| Formula | Case | Method | Remark | ETS − E_gas for permeation (TS: highest point of the easiest path through the glass, gas: free-gas reference state) [eV] | Diffusion barrier (highest point on the lowest-barrier path through the glass, relative to the lowest-energy site) [eV] |
|---|---|---|---|---|---|
| borophosphosilicate glass (BPSG) with 3 B and 2 P atoms per 14 Si atoms (Si28B6P4O75 cell) | one NO molecule, at one cell's bottleneck, in a ring of 7 Si, 1 B, 3 P and 11 O atoms, centred 2.27 Å from the nearest atom of the undisturbed glass, closest contact O to O 2.57 Å | r2SCAN on r2SCAN+rVV10 geometries | not checked against measurements; the glass is a bond-switching model; the search can miss sites where the gas takes an electron or reacts | 0.50 | 0.64 |